With r2SCAN, we obtain for Y3AsOS2 in #12 an avg. 1NN shell distance (Y site) of 2.682 Å. Calculations on Y5Ga4 in C2/m with r2SCAN yield an avg. 1NN shell distance (Y site) of 3.329 Å.